First-principles data

Crystal & Symmetry & Theory & Result \\
\hline
MnFeBO4 & Pnma & HSE06 & calculated smallest direct gap 2.16 eV; theoretical density 4.65 g/cc \\
ZnRb$_{2}$Br$_{4}$ & P2$_{1}$/m & HSE06 & calculated smallest direct gap 4.92 eV \\